Computed values

Within DFT (PBE), a neutral germanium vacancy (site 1 of 7) in trigonal ordered Ge₀.₈₇₅Si₀.₁₂₅ in P3m1 (32 atoms per supercell) is found to have a mean radial displacement of the defect's first coordination shell (positive outward) of -0.218 Å and a maximum host-atom displacement of 0.283 Å.